Simulation summary

Formula; Case; Method; Remark; A_iso(¹³⁹La) [MHz]; b(¹³⁹La) (A∥ = a_iso + 2b) [MHz]
hexagonal La₂O₃; substitutional Bi on the La site, charge +1, spin 1/2, about C3v symmetry, nucleus: La with 7 O at 2.35 to 2.74 Å, 3.58 Å from the atom with the most spin, mean of 3 alike; DD-PBE0 on HSE06 geometries; "this charge is never the stable one; the isotropic part lacks core polarization"; -4.09; 0.18